[DFT (PBEsol)] lead magnesium sulfide (PbMg₄S₅) (I4/mmm): formation energy per atom = -1.20 eV atom⁻¹
[DFT (PBE)] yttrium orthoaluminate (R3̄c): formation energy per atom = -3.27 eV atom⁻¹; vs experimental value: YAlO3 (perovskite, Pnma): formation enthalpy = -1813.4 kJ/mol, or -3.7589 eV/atom (298 K)
[PBE+D3(BJ)] ZrWSSe₃ (P3m1): formation energy per atom = -0.86 eV atom⁻¹
[PET-OMAD-S (machine-learned potential)] copper gallium nitride (Cu₃GaN) (Pm3̄m): formation energy per atom = 0.24 eV atom⁻¹